Simulation summary

Q: What does MEAM (force field) give for CoFe2 [P-3m1, No. 164] (biaxially strained by +2.4% in the (0001) plane, cell otherwise fixed)?
A: The energy relative to the unstrained cell is 18.89 meV/atom and the mean in-plane stress, positive in tension is 10.21 GPa.

Q: What does MACE-MPA-0 (machine-learned potential) give for MgCd2HgS4 [I-42m]?
A: The volume is 26 Å³ per atom.

Q: What does r2SCAN give for RhSr2RaO5 [Immm, No. 71]?
A: The formation energy is -2.4 eV per atom.

Q: What does AM05 give for silver aluminum disulfide [R3m, No. 160]?
A: The formation energy is -0.7 eV per atom.

Task: estimate the HSE06 result for VIn3O7 [R3m, No. 160] (-1% isotropic strain within the (0001) plane).
Answer: volume 15 Å³ per atom

Q: What does PET-OMat-S (machine-learned potential) give for PdNiCo10Mn8 [I4/mmm, No. 139] (biaxially strained by +2.4% in the (001) plane, cell otherwise fixed)?
A: The energy relative to the unstrained cell is 14.98 meV/atom and the mean in-plane stress, positive in tension is 8.210 GPa.

Task: estimate the LAK result for Rh3Mn2In [P4/mmm, No. 123].
Answer: volume 16 Å³ per atom

Q: What does evGW0@r2SCAN give for ordered In0.25Sc0.75N [R3m, No. 160] (+2.4% isotropic strain within the (0001) plane)?
A: The calculated band gap is 2.5 eV.

Q: What does HSE06 give for ZnPtNbLi [F-43m, No. 216]?
A: The lattice constant a is 6.141 Å, the density is 10.33 g/cm³ and the mean distance to the nearest neighbour is 2.659 Å.

Q: What does MS-PBEl give for tricopper antimonide [Pm-3m, No. 221]?
A: The volume is 14 Å³ per atom.

Q: What does SCAN+rVV10 give for CuPt3Si6 [R-3m, No. 166]?
A: The density of states within about 0.2 eV of the Fermi level is 0.202 states/eV per atom.

Q: What does LDA give for zinc-blende PbTe [F-43m] (remark: doubtful: the gap is so narrow that the bands may be inverted)?
A: The electron effective mass is 0.45 electron masses.
In the lab, PbTe (halite, Fm-3m) shows an electron mass of 0.21 m_e (density-of-states).